HSE06 hybrid DFT run on Cd2HgC3N6 (space group C2/m, No. 12) finished: mean distance from Cd to its 6 nearest neighbours = 2.384 Å, mean distance from Hg to its 6 nearest neighbours = 2.445 Å